Q: What does PBEsol+DMFT give for Fe3Ni4Ga (100) (space group I4/mmm) (3.5 Å thick)?
A: The maximum dynamically screened moment of a d shell in the paramagnetic state is 2.660 Bohr magnetons and the max. d-shell μ_inst is 2.827 Bohr magnetons.

Q: What does PBEsol+DMFT give for HfNbCrN3 (space group C2/m) (remark: not the ground state)?
A: The maximum dynamically screened moment of a d shell in the paramagnetic state is 2.220 Bohr magnetons and the max. d-shell μ_inst is 2.683 Bohr magnetons.

Q: What does PBEsol+DMFT give for MgTiAu4 (010) (space group Cmmm) (4.3 Å thick)?
A: The maximum dynamically screened moment of a d shell in the paramagnetic state is 0.973 Bohr magnetons, the max. d-shell μ_inst is 1.824 Bohr magnetons and the mass enhancement factor is 1.725.

Q: What does PBEsol+DMFT give for MnIr5 (space group Cmmm)?
A: The maximum dynamically screened moment of a d shell in the paramagnetic state is 1.680 Bohr magnetons, the max. d-shell μ_inst is 2.599 Bohr magnetons and the mass enhancement factor is 1.971.

Task: estimate the PBEsol+DMFT result for a neutral tantalum monovacancy (site 1 of 3) in Ta3MoSi2C6 (space group P3m1) (simulation box of 48 atoms).
Answer: maximum dynamically screened moment of a d shell in the paramagnetic state 0.276 Bohr magnetons and max. d-shell μ_inst 1.754 Bohr magnetons

Q: What does PBEsol+DMFT give for a neutral zinc monovacancy in CuZnF5 (space group C2/c) (simulation box of 28 atoms) (remark: not the ground state)?
A: The maximum dynamically screened moment of a d shell in the paramagnetic state is 1.678 Bohr magnetons and the max. d-shell μ_inst is 1.772 Bohr magnetons.

Task: estimate the PBEsol+DMFT result for the (100) surface of YFeSi (space group P4/nmm) (6.0 Å film).
Answer: maximum dynamically screened moment of a d shell in the paramagnetic state 1.045 Bohr magnetons and max. d-shell μ_inst 1.919 Bohr magnetons

Q: What does PBEsol+DMFT give for a molybdenum-for-gallium substitution in InGaS3 (space group P6_1) (substituted fraction x = 1/6)?
A: The maximum dynamically screened moment of a d shell in the paramagnetic state is 1.056 Bohr magnetons and the max. d-shell μ_inst is 1.849 Bohr magnetons.

Q: What does PBEsol+DMFT give for Ni3PtS4 (space group Fmmm)?
A: The maximum dynamically screened moment of a d shell in the paramagnetic state is 0.329 Bohr magnetons, the max. d-shell μ_inst is 1.044 Bohr magnetons and the mass enhancement factor is 1.596.

Task: estimate the PBEsol+DMFT result for Cr2Rh3Zn (space group P4/mmm).
Answer: maximum dynamically screened moment of a d shell in the paramagnetic state 2.816 Bohr magnetons and max. d-shell μ_inst 3.244 Bohr magnetons

Q: What does PBEsol+DMFT give for a (001) film of Ni4ZnO5 (about 7 Å thick ({110} on the underlying cubic axes), with Co for the outermost Ni)?
A: The maximum dynamically screened moment of a d shell in the paramagnetic state is 2.887 Bohr magnetons and the max. d-shell μ_inst is 2.908 Bohr magnetons.

Q: What does PBEsol+DMFT give for an arsenic-for-cobalt substitution in B2 CoFe (substituted fraction x = 1/16)?
A: The maximum dynamically screened moment of a d shell in the paramagnetic state is 2.278 Bohr magnetons and the max. d-shell μ_inst is 2.595 Bohr magnetons.